1. Y3Ir2Ga9 (space group C2/m), Si substituting for Ga (8-fold site), 1 in 18: r²SCAN lattice constant a 13.11 Å, b-axis lattice constant 9.322 Å, c lattice constant 4.238 Å, average distance from the impurity site to the 8 nearest atoms 2.591 Å, per-atom volume change ΔV/V0 -0.661 %
2. gallium germanide (Ga6Ge5) (space group R-3c), neutral Ge on the Ga site (Ge_Ga), Ga-rich limit, 44-atom supercell: PBEsol (remark: doubtful) formation energy 0.49 eV
3. ordered Sn0.125Ge0.625Si0.25 (space group I-4): SevenNet-0 (machine-learned potential) formation enthalpy 0.01 eV/atom
4. V5Ni intermetallic (space group Cmmm): PBEsol wavenumber of the lowest-lying optical phonon at the Brillouin zone centre (negative if imaginary) 146.5 cm-1
5. Mg4Au2Ag3 intermetallic (space group P-3m1), Ag-site Cd (Cd_Ag) (14-fold site), sublattice concentration 1/12: r²SCAN (remark: doubtful) electronic density of states near the Fermi level (within about 0.4 eV) 0.250 states/eV per atom
6. 4H-SnS2 (space group P63mc), Sn-site Mo (Mo_Sn), sublattice concentration 1/8: r²SCAN (remark: doubtful: it includes the strain energy of another functional's geometry) substitution energy E_sub 0.06 eV
7. Mo8Ru intermetallic (space group I4/mmm), neutral Mo vacancy (V_Mo) (next to 6 Mo and 2 Ru), Ru-rich limit, 27-atom supercell: r²SCAN formation energy 2.13 eV
8. titanium vanadium carbide (Ti2VC3) (space group I4/mmm): BEEF-vdW electronic density of states near the Fermi level (within about 0.4 eV) 0.383 states/eV per atom